Relaxed structures from a DFT study of Nb on Si's site at the Frank partial of interstitial type in Si (Fd-3m)

They can include metastable forms and reference structures, such as a clean host or a free molecule. Learned potentials proposed many of the starting structures, and made any amorphous part.

The defect in the dipole's cell (NbSi623, net moment 1 μB), relaxed in r2SCAN:
624
Lattice="20.0514 -20.3168 -0.0005 20.2121 20.3168 -0.0013 0 0 15.3992" pbc="T T T"
Si 25.355 -12.397 0.017
Si 25.372 -10.055 0.049
Si 18.652 -9.757 0.019
Si 14.122 -9.155 0.008
Si 20.9 -9.01 0.035
Si 14.138 -6.765 0.043
Si 25.569 6.792 0.03
Si 18.8 9.018 0.033
Si 25.583 9.184 -0.003
Si 21.048 9.77 0.012
Si 14.338 12.389 0.018
Si 27.656 -9.53 0.089
Si 27.654 -7.15 0.095
Si 20.928 -6.659 0.068
Si 29.916 -6.569 0.099
Si 23.208 -5.974 0.082
Si 16.373 -5.895 0.064
Si 29.968 -4.171 0.12
Si 23.254 -3.597 0.113
Si 16.388 -3.516 0.11
Si 25.55 -2.911 0.123
Si 11.8 -2.81 0.119
Si 18.668 -2.738 0.114
Nb 30.392 -0.17 0.065
Si 21.046 2.749 0.108
Si 27.939 2.876 0.098
Si 23.325 3.531 0.094
Si 16.455 3.601 0.127
Si 23.336 5.912 0.052
Si 16.498 5.976 0.09
Si 9.776 6.557 0.124
Si 18.777 6.667 0.068
Si 12.041 7.138 0.109
Si 12.038 9.519 0.089
Si 14.324 10.047 0.052
Si 25.564 -0.494 0.179
Si 18.719 -0.366 0.175
Si 20.997 0.377 0.165
Si 14.167 2.892 0.158
Si 9.755 4.161 0.172
Si 27.784 0.369 0.306
Si 14.176 0.472 0.272
Si 11.913 -0.295 0.425
Si 8.291 -1.336 1.478
Si 31.523 1.56 1.504
Si 6.003 -1.135 1.606
Si 33.757 -1.13 1.723
Si 5.941 1.126 1.662
Si 33.76 1.141 1.699
Si 22.075 18.351 1.744
Si 19.728 -19.147 1.767
Si 6.384 -4.763 1.844
Si 8.502 -3.631 1.843
Si 35.864 -1.955 1.788
Si 3.83 1.954 1.751
Si 37.791 1.979 1.754
Si 22.127 16.009 1.841
Si 19.926 19.157 1.767
Si 24.113 -16.064 1.876
Si 17.556 -15.995 1.852
Si 19.752 -15.204 1.866
Si 26.44 -13.255 1.941
Si 13.107 -13.154 1.882
Si 19.753 -12.872 1.904
Si 15.286 -12.202 1.899
Si 21.988 -12.146 1.921
Si 15.285 -9.852 1.931
Si 10.812 -9.563 1.897
Si 17.513 -9.006 1.948
Si 10.857 -7.186 1.891
Si 33.353 -4.775 1.927
Si 35.637 -4.255 1.885
Si 31.236 3.805 1.886
Si 6.358 4.736 1.9
Si 33.356 4.853 1.863
Si 28.845 7.231 1.891
Si 22.197 9.031 1.94
Si 28.889 9.607 1.894
Si 24.425 9.891 1.92
Si 17.705 12.152 1.919
Si 24.431 12.249 1.887
Si 19.939 12.883 1.898
Si 26.613 13.228 1.868
Si 19.934 15.214 1.861
Si 28.74 -10.446 2.019
Si 22.013 -9.81 1.957
Si 24.288 -9.185 1.976
Si 31.002 -7.498 2.018
Si 24.314 -6.82 2.005
Si 17.528 -6.647 1.984
Si 26.596 -6.21 2.024
Si 12.98 -6.026 1.972
Si 19.791 -5.877 1.997
Si 26.642 -3.803 2.046
Si 12.969 -3.591 2.034
Si 19.826 -3.514 2.033
Si 22.117 -2.786 2.041
Si 15.232 -2.735 2.043
Si 24.493 2.748 2.016
Si 19.891 3.528 2.03
Si 26.746 3.624 2.009
Si 19.921 5.892 1.994
Si 26.729 6.062 1.959
Si 13.108 6.203 2.038
Si 22.183 6.669 1.974
Si 15.389 6.821 2.012
Si 8.693 7.492 2.034
Si 15.411 9.184 1.979
Si 17.686 9.816 1.956
Si 10.955 10.439 2.017
Si 13.261 13.226 1.956
Si 28.931 -3.183 2.08
Si 22.165 -0.41 2.081
Si 24.451 0.347 2.104
Si 17.578 0.421 2.107
Si 17.601 2.797 2.054
Si 10.79 3.154 2.132
Si 13.07 3.797 2.074
Si 15.309 -0.34 2.167
Si 28.88 -0.737 2.313
Si 10.87 0.717 2.426
Si 8.815 -0.065 3.341
Si 30.932 0.114 3.263
Si 5.024 -1.925 3.554
Si 32.549 -1.584 3.631
Si 7.136 1.595 3.586
Si 34.701 1.958 3.63
Si 20.741 -18.344 3.701
Si 2.867 -1.159 3.662
Si 36.856 -1.143 3.706
Si 2.829 1.154 3.677
Si 36.84 1.172 3.699
Si 18.936 18.352 3.709
Si 20.826 -16.002 3.788
Si 23.044 -15.266 3.804
Si 16.48 -15.217 3.788
Si 23.077 -12.952 3.843
Si 16.44 -12.896 3.822
Si 18.651 -12.093 3.835
Si 11.959 -10.215 3.826
Si 9.708 -6.534 3.807
Si 5.179 -4.214 3.761
Si 9.726 -4.145 3.791
Si 32.259 -3.876 3.822
Si 7.44 3.879 3.822
Si 29.974 4.22 3.814
Si 34.527 4.249 3.782
Si 29.988 6.598 3.817
Si 32.131 7.742 3.809
Si 25.582 9.187 3.848
Si 27.741 10.259 3.82
Si 21.051 12.111 3.827
Si 27.784 12.622 3.799
Si 23.262 12.922 3.809
Si 16.618 12.952 3.846
Si 23.223 15.244 3.771
Si 16.651 15.266 3.811
Si 18.864 16.009 3.787
Si 25.357 -12.395 3.867
Si 25.374 -10.052 3.9
Si 18.656 -9.752 3.87
Si 27.659 -9.525 3.939
Si 14.122 -9.154 3.859
Si 20.904 -9.006 3.885
Si 27.659 -7.143 3.949
Si 14.138 -6.764 3.894
Si 20.931 -6.655 3.919
Si 23.211 -5.968 3.933
Si 16.375 -5.894 3.913
Si 27.925 2.853 3.935
Si 23.33 3.528 3.938
Si 23.336 5.911 3.9
Si 16.498 5.976 3.939
Si 18.777 6.667 3.917
Si 25.567 6.794 3.88
Si 18.8 9.019 3.883
Si 12.039 9.519 3.94
Si 21.048 9.77 3.862
Si 14.326 10.041 3.908
Si 14.342 12.38 3.879
Si 29.923 -6.565 3.958
Si 29.949 -4.167 3.998
Si 23.263 -3.591 3.962
Si 16.389 -3.515 3.959
Si 25.555 -2.886 3.978
Si 11.8 -2.81 3.969
Si 18.67 -2.737 3.961
Si 18.729 -0.366 4.017
Si 21.013 0.377 4.002
Si 21.05 2.749 3.955
Si 14.166 2.892 4.007
Si 16.454 3.601 3.976
Si 9.754 4.16 4.022
Si 9.775 6.556 3.974
Si 12.04 7.138 3.959
Si 25.583 -0.46 4.058
Si 14.174 0.471 4.119
Si 27.862 0.327 4.186
Si 11.912 -0.295 4.273
Si 8.288 -1.336 5.329
Si 31.38 1.359 5.324
Si 5.999 -1.135 5.458
Si 5.933 1.126 5.518
Si 33.669 1.157 5.498
Si 19.749 -19.148 5.637
Si 35.841 -1.945 5.622
Si 33.733 -1.105 5.562
Si 3.818 1.953 5.61
Si 37.82 1.984 5.635
Si 22.083 18.349 5.603
Si 19.937 19.158 5.633
Si 24.111 -16.065 5.727
Si 17.564 -15.991 5.71
Si 19.758 -15.202 5.72
Si 13.085 -13.196 5.73
Si 15.269 -12.225 5.749
Si 10.811 -9.563 5.75
Si 10.857 -7.186 5.742
Si 6.383 -4.763 5.696
Si 35.627 -4.247 5.728
Si 8.501 -3.631 5.694
Si 31.201 3.658 5.699
Si 6.356 4.737 5.75
Si 33.315 4.795 5.709
Si 28.839 7.235 5.749
Si 28.887 9.61 5.748
Si 24.43 12.251 5.738
Si 26.613 13.228 5.721
Si 19.937 15.213 5.716
Si 22.13 16.007 5.694
Si 26.439 -13.255 5.792
Si 19.757 -12.87 5.756
Si 21.991 -12.144 5.772
Si 15.277 -9.868 5.781
Si 22.013 -9.809 5.808
Si 24.289 -9.183 5.826
Si 17.506 -9.015 5.798
Si 17.524 -6.653 5.834
Si 12.98 -6.027 5.822
Si 19.787 -5.88 5.847
Si 33.333 -4.735 5.753
Si 19.92 5.892 5.843
Si 26.726 6.055 5.807
Si 22.182 6.668 5.822
Si 22.197 9.031 5.789
Si 15.413 9.18 5.833
Si 17.687 9.814 5.808
Si 24.424 9.894 5.77
Si 17.707 12.15 5.773
Si 19.94 12.882 5.751
Si 13.254 13.255 5.794
Si 28.741 -10.445 5.869
Si 31.003 -7.499 5.872
Si 24.313 -6.82 5.855
Si 26.593 -6.204 5.875
Si 26.635 -3.795 5.9
Si 12.97 -3.591 5.883
Si 19.823 -3.517 5.881
Si 28.912 -3.151 5.946
Si 22.114 -2.787 5.889
Si 15.232 -2.735 5.891
Si 22.153 -0.41 5.931
Si 17.578 0.42 5.949
Si 24.484 2.75 5.869
Si 17.601 2.796 5.901
Si 19.89 3.528 5.876
Si 26.742 3.614 5.856
Si 13.071 3.796 5.924
Si 13.109 6.203 5.887
Si 15.391 6.819 5.864
Si 8.693 7.492 5.884
Si 10.956 10.438 5.868
Si 15.309 -0.341 6.013
Si 24.429 0.351 5.961
Si 10.791 3.153 5.981
Si 28.846 -0.708 6.206
Si 10.874 0.717 6.274
Si 8.82 -0.066 7.188
Si 30.861 0.083 7.199
Si 5.024 -1.924 7.409
Si 7.144 1.596 7.431
Si 32.53 -1.579 7.478
Si 2.867 -1.158 7.521
Si 2.821 1.155 7.543
Si 36.778 1.172 7.533
Si 34.62 1.942 7.463
Si 20.73 -18.345 7.578
Si 20.825 -16.003 7.643
Si 16.464 -15.227 7.637
Si 5.179 -4.213 7.613
Si 9.727 -4.145 7.641
Si 36.823 -1.142 7.554
Si 29.971 4.17 7.641
Si 34.507 4.236 7.629
Si 23.224 15.244 7.625
Si 18.856 16.012 7.635
Si 18.911 18.356 7.558
Si 23.043 -15.266 7.656
Si 23.076 -12.952 7.695
Si 16.43 -12.905 7.671
Si 25.356 -12.396 7.718
Si 18.643 -12.099 7.684
Si 11.957 -10.227 7.674
Si 25.373 -10.053 7.749
Si 18.65 -9.758 7.72
Si 14.119 -9.162 7.709
Si 20.899 -9.011 7.735
Si 14.136 -6.77 7.743
Si 9.708 -6.534 7.657
Si 32.251 -3.872 7.672
Si 7.441 3.88 7.671
Si 23.333 5.913 7.75
Si 29.993 6.562 7.656
Si 25.565 6.794 7.727
Si 32.126 7.725 7.657
Si 18.801 9.017 7.734
Si 25.582 9.186 7.697
Si 21.049 9.769 7.713
Si 27.742 10.257 7.674
Si 21.051 12.11 7.679
Si 14.336 12.396 7.72
Si 27.785 12.621 7.651
Si 23.262 12.922 7.661
Si 16.614 12.957 7.694
Si 16.641 15.272 7.658
Si 27.658 -9.525 7.789
Si 27.656 -7.143 7.798
Si 20.925 -6.66 7.768
Si 29.919 -6.562 7.807
Si 23.204 -5.973 7.782
Si 16.372 -5.898 7.763
Si 29.938 -4.165 7.842
Si 23.249 -3.597 7.813
Si 16.387 -3.518 7.809
Si 25.534 -2.889 7.83
Si 11.801 -2.81 7.819
Si 18.666 -2.739 7.81
Si 20.989 0.377 7.846
Si 21.041 2.749 7.803
Si 27.902 2.83 7.791
Si 23.319 3.532 7.787
Si 16.457 3.598 7.826
Si 16.499 5.973 7.79
Si 9.777 6.557 7.823
Si 18.778 6.666 7.767
Si 12.042 7.137 7.809
Si 12.039 9.519 7.789
Si 14.323 10.052 7.753
Si 25.529 -0.465 7.924
Si 18.715 -0.368 7.864
Si 14.168 2.891 7.857
Si 9.756 4.161 7.872
Si 27.789 0.306 8.046
Si 14.179 0.471 7.968
Si 11.916 -0.295 8.122
Si 8.296 -1.335 9.177
Si 31.35 1.342 9.225
Si 6.008 -1.135 9.308
Si 33.699 -1.106 9.429
Si 5.949 1.126 9.365
Si 33.637 1.155 9.374
Si 19.683 -19.146 9.494
Si 6.384 -4.762 9.546
Si 8.503 -3.63 9.543
Si 35.812 -1.939 9.479
Si 3.838 1.955 9.456
Si 37.73 1.972 9.5
Si 31.187 3.647 9.546
Si 22.124 16.01 9.543
Si 22.064 18.353 9.453
Si 19.911 19.159 9.485
Si 24.115 -16.063 9.577
Si 17.546 -16.001 9.56
Si 19.744 -15.21 9.57
Si 26.441 -13.254 9.641
Si 13.08 -13.208 9.581
Si 19.747 -12.877 9.606
Si 15.262 -12.231 9.599
Si 21.983 -12.15 9.622
Si 15.273 -9.874 9.631
Si 10.811 -9.571 9.598
Si 17.501 -9.019 9.647
Si 10.857 -7.192 9.591
Si 33.328 -4.733 9.602
Si 35.62 -4.244 9.579
Si 6.359 4.737 9.6
Si 33.303 4.782 9.562
Si 28.85 7.206 9.596
Si 22.198 9.03 9.64
Si 28.892 9.589 9.595
Si 24.425 9.89 9.621
Si 17.704 12.153 9.621
Si 24.431 12.248 9.588
Si 19.938 12.884 9.6
Si 26.612 13.23 9.57
Si 13.251 13.257 9.643
Si 19.931 15.216 9.564
Si 28.741 -10.446 9.717
Si 22.008 -9.814 9.657
Si 24.283 -9.189 9.676
Si 31.001 -7.5 9.718
Si 24.306 -6.826 9.704
Si 17.52 -6.658 9.684
Si 26.586 -6.21 9.724
Si 12.98 -6.03 9.672
Si 19.782 -5.885 9.696
Si 26.623 -3.804 9.745
Si 12.97 -3.593 9.733
Si 19.815 -3.522 9.732
Si 22.102 -2.792 9.74
Si 15.232 -2.737 9.742
Si 24.466 2.75 9.718
Si 19.89 3.527 9.73
Si 26.722 3.621 9.698
Si 19.921 5.89 9.694
Si 26.721 6.055 9.654
Si 13.11 6.202 9.736
Si 22.183 6.667 9.674
Si 15.391 6.82 9.71
Si 8.694 7.492 9.733
Si 15.412 9.183 9.677
Si 17.686 9.817 9.656
Si 10.956 10.438 9.716
Si 28.898 -3.158 9.791
Si 22.108 -0.415 9.779
Si 17.578 0.419 9.804
Si 24.359 0.352 9.8
Si 17.601 2.795 9.753
Si 10.792 3.154 9.831
Si 13.072 3.796 9.773
Si 15.309 -0.341 9.865
Si 28.821 -0.716 10.035
Si 10.877 0.717 10.124
Si 8.825 -0.067 11.04
Si 30.795 0.099 11.122
Si 5.027 -1.924 11.253
Si 32.48 -1.57 11.347
Si 7.149 1.596 11.284
Si 20.739 -18.345 11.4
Si 2.871 -1.159 11.361
Si 36.79 -1.143 11.417
Si 2.828 1.154 11.375
Si 36.686 1.169 11.42
Si 34.491 1.908 11.398
Si 18.887 18.359 11.413
Si 20.825 -16.004 11.488
Si 23.042 -15.266 11.504
Si 16.448 -15.24 11.488
Si 23.075 -12.953 11.543
Si 16.419 -12.916 11.522
Si 18.634 -12.106 11.534
Si 11.958 -10.23 11.524
Si 9.708 -6.535 11.505
Si 5.178 -4.213 11.461
Si 9.727 -4.145 11.49
Si 32.247 -3.87 11.523
Si 7.443 3.88 11.521
Si 29.984 4.144 11.505
Si 34.488 4.213 11.486
Si 30.001 6.543 11.514
Si 32.124 7.722 11.508
Si 25.583 9.183 11.548
Si 27.743 10.254 11.516
Si 21.05 12.111 11.526
Si 27.786 12.619 11.496
Si 23.262 12.922 11.509
Si 16.612 12.959 11.543
Si 23.223 15.243 11.471
Si 16.639 15.275 11.507
Si 18.852 16.014 11.484
Si 25.355 -12.397 11.566
Si 25.371 -10.055 11.598
Si 18.645 -9.765 11.569
Si 27.656 -9.53 11.638
Si 14.118 -9.163 11.558
Si 20.894 -9.016 11.585
Si 27.654 -7.149 11.644
Si 14.136 -6.771 11.593
Si 20.92 -6.665 11.618
Si 23.198 -5.98 11.632
Si 16.371 -5.899 11.613
Si 27.886 2.839 11.624
Si 23.322 3.531 11.644
Si 23.334 5.912 11.603
Si 16.498 5.975 11.639
Si 18.777 6.666 11.617
Si 25.568 6.79 11.58
Si 18.8 9.017 11.583
Si 12.039 9.517 11.637
Si 21.048 9.769 11.562
Si 14.324 10.046 11.599
Si 14.337 12.387 11.563
Si 29.916 -6.569 11.654
Si 29.937 -4.174 11.679
Si 23.242 -3.605 11.663
Si 16.386 -3.519 11.66
Si 25.527 -2.901 11.677
Si 11.801 -2.81 11.668
Si 18.665 -2.74 11.663
Si 25.453 -0.48 11.739
Si 18.715 -0.368 11.723
Si 20.99 0.376 11.711
Si 21.043 2.749 11.659
Si 14.168 2.892 11.707
Si 16.456 3.6 11.676
Si 9.757 4.161 11.722
Si 9.777 6.557 11.673
Si 12.042 7.136 11.657
Si 27.664 0.331 11.785
Si 14.178 0.471 11.82
Si 11.916 -0.295 11.973
Si 8.294 -1.337 13.026
Si 6.006 -1.135 13.155
Si 5.944 1.126 13.211
Si 19.723 -19.149 13.317
Si 35.758 -1.931 13.337
Si 33.622 -1.115 13.321
Si 33.415 1.145 13.317
Si 31.038 1.186 13.341
Si 3.831 1.954 13.299
Si 37.784 1.975 13.307
Si 22.075 18.349 13.294
Si 19.927 19.157 13.319
Si 24.113 -16.064 13.425
Si 17.553 -15.999 13.404
Si 19.748 -15.206 13.416
Si 13.072 -13.215 13.433
Si 15.256 -12.234 13.449
Si 10.811 -9.566 13.445
Si 10.857 -7.188 13.439
Si 6.384 -4.764 13.394
Si 33.337 -4.758 13.439
Si 35.619 -4.242 13.428
Si 8.503 -3.632 13.392
Si 31.184 3.563 13.411
Si 6.358 4.736 13.449
Si 33.281 4.77 13.41
Si 28.849 7.221 13.437
Si 28.89 9.599 13.439
Si 24.431 12.249 13.436
Si 19.938 12.883 13.448
Si 26.614 13.227 13.417
Si 19.932 15.215 13.41
Si 22.126 16.007 13.391
Si 26.44 -13.256 13.49
Si 19.751 -12.875 13.453
Si 21.986 -12.148 13.47
Si 15.272 -9.875 13.48
Si 22.01 -9.812 13.506
Si 24.286 -9.187 13.525
Si 17.501 -9.019 13.497
Si 17.521 -6.657 13.534
Si 12.98 -6.027 13.521
Si 19.783 -5.884 13.547
Si 19.92 5.892 13.545
Si 26.729 6.054 13.508
Si 22.182 6.668 13.525
Si 22.197 9.031 13.49
Si 15.412 9.183 13.527
Si 17.686 9.815 13.505
Si 24.425 9.891 13.47
Si 17.704 12.151 13.468
Si 13.252 13.238 13.486
Si 28.739 -10.448 13.567
Si 31 -7.506 13.566
Si 24.309 -6.823 13.552
Si 26.592 -6.212 13.57
Si 26.64 -3.804 13.592
Si 12.969 -3.592 13.583
Si 19.817 -3.52 13.583
Si 28.92 -3.141 13.621
Si 22.106 -2.791 13.592
Si 15.231 -2.735 13.592
Si 28.776 -0.642 13.647
Si 22.128 -0.414 13.644
Si 24.482 2.749 13.575
Si 17.6 2.796 13.604
Si 19.889 3.528 13.581
Si 26.744 3.615 13.556
Si 13.071 3.797 13.623
Si 13.109 6.203 13.587
Si 15.39 6.821 13.561
Si 8.693 7.49 13.583
Si 10.955 10.434 13.564
Si 15.308 -0.341 13.718
Si 17.576 0.42 13.658
Si 24.392 0.351 13.665
Si 10.791 3.154 13.681
Si 10.874 0.717 13.974
Si 8.821 -0.067 14.889
Si 5.026 -1.925 15.102
Si 7.144 1.595 15.131
Si 34.614 1.935 15.145
Si 20.741 -18.345 15.245
Si 2.87 -1.159 15.208
Si 36.819 -1.149 15.24
Si 2.829 1.154 15.224
Si 36.776 1.166 15.218
Si 18.909 18.354 15.245
Si 20.826 -16.003 15.336
Si 16.461 -15.228 15.332
Si 5.179 -4.214 15.309
Si 9.726 -4.146 15.34
Si 32.482 -1.668 15.274
Si 30.008 4.207 15.346
Si 34.504 4.231 15.318
Si 27.785 12.619 15.346
Si 23.223 15.243 15.32
Si 18.856 16.011 15.332
Si 23.043 -15.266 15.353
Si 23.075 -12.953 15.392
Si 16.431 -12.904 15.367
Si 18.644 -12.099 15.381
Si 11.96 -10.216 15.372
Si 9.708 -6.535 15.355
Si 32.296 -3.958 15.394
Si 7.441 3.88 15.371
Si 30 6.588 15.358
Si 32.131 7.742 15.358
Si 27.743 10.255 15.366
Si 21.05 12.111 15.375
Si 23.262 12.921 15.358
Si 16.614 12.956 15.391
Si 16.641 15.27 15.352
